Simulation summary

At the strained cells' stresses (r²SCAN+rVV10) level, defect chalcopyrite CdIn2Se4 in I-4 shows an AMSET input longitudinal modulus of 55 GPa.